low-density non-crystalline InGaZnO4 (mass density 4.75 g/cm³), Zn atom (bonded to 4 O; 2.80 Å from the defect) at interstitial H (charge -1; as a hydroxyl; nearest metals In at 2.5 Å, Zn at 2.6 Å, In at 2.8 Å, Zn at 2.8 Å and Zn at 2.8 Å) / HSE06 on r2SCAN geometries (remark: such values missed their lab check; a learned potential made the glass; metals trap two of the electrons, and in HSE06 such forms are almost never as stable as charge +1; includes a lasting rearrangement of the glass) / ⁶⁷Zn quadrupole coupling C_Q (eQV_zz/h): -17.1 MHz
monoclinic HfO2 in P21/c, Ni on Hf's site, charge +1, spin 1/2, about C1 symmetry, nucleus: Ni with 6 O at 1.84 to 2.06 Å, part of the defect, 1.95 Å from the atom with the most spin / PBEsol on HSE06 geometries (remark: transition-metal guests' couplings missed their lab check; a lower, rearranged state exists; the ground state is unsure; much of the isotropic part may be the PAW potential's error; the orbital term is left out, and may be large) / isotropic component of the nickel-61 hyperfine tensor: 12.2 MHz